Computed values

Na2LaSbTe4 in P2/m, #10; HSEsol; elastic Debye temperature: 189.8 K
CdZnTe2 in P-4m2, #115, Mn atom occupying a Zn lattice site (Mn_Zn), 1 of 8 replaced; DD-RSH-CAM; calculated widest gap near the Fermi level: 1.989 eV; calculated gap between filled and empty levels: 1.989 eV; net spin moment of the cell: 5 μB; largest spin moment on one atom: 4.626 μB
LaScAl4 in C2/m, neutral Sc-on-La antisite, 36-atom cell, from the pure elements; DFT (PBEsol); formation energy: 0.0 eV
akimotoite (MgSiO3), Hf atom occupying a Mg lattice site (Hf_Mg), 1 of 14 replaced; LMBJ (remark: doubtful: differences from other cells or methods may come from unequal k-meshes, smearings or other settings); largest spin moment on one atom: 1.490 μB
Rh2Al5 in P63/mmc; hybrid DFT (HSE06); density of states within about 0.4 eV of the Fermi level: 0.112 states/eV per atom
Sr2Ca2Bi2S in I4/mmm; DFT (r2SCAN); calculated smallest direct gap: 1.235 eV
HfPdIn (10-10) in P-62m, #189, t_film = 13.1 Å; PET-OMAD-S (machine-learned potential); surface energy: 1.7 J/m2
Hf9TiN4 in P-1, close pair; PET-OMAD-S (machine-learned potential); interaction energy of the pair (negative for attraction): -0.035 eV
PtAuAgZn in P4mm, #99; OFR2; density of states within about 0.2 eV of the Fermi level: 0.267 states/eV per atom; mean Fermi velocity: 10.15 10⁵ m/s
ScHf2Zn9, film, in (100) orientation,, ~8 Å thick, indexed on the ordered crystal's axes; hybrid DFT (HSE06); density of states within about 0.2 eV of the Fermi level: 0.432 states/eV per atom
WPd5Cu4 in P4/mmm, #123; EAM (force field) (remark: doubtful: it relaxed to a cell whose proportions differ from the given one's by over 8%); lowest optical phonon at the zone centre (negative if imaginary): 40.55 cm⁻¹
MgRh2Zn2, film, in (100) orientation,, about 14 Å thick, orientation given in the ordered crystal's axes, with indium in place of the outermost zinc; HSE12s; calculated band gap: 0.0 eV